Task: estimate the GGA-PBE result for Mg2HfSiO6 [R3].
Answer: enthalpy of formation -2.85 eV/atom